HSE06 gives Zr3TiO8 (space group I-42m) a formation energy from the elements of -3.47 eV/atom. r²SCAN predicts that V3Zn2N (space group P4132) has a formation energy from the elements of -0.65 eV/atom. HSE06 predicts that Ag2HgGeSe4 (space group Pmn2_1, #31) has a formation energy from the elements of -0.31 eV/atom. HSE06 gives Mg2BPN4 (space group Pmn2_1, #31) a formation energy from the elements of -0.85 eV/atom.